Calculated properties

Crystal & Functional & Calculated minimum direct band gap [eV] & experimental value \\
\hline
ilmenite-type CdSnO3 & DFT-LDA & 1.089 & band gap = 3.07 eV (ilmenite) \\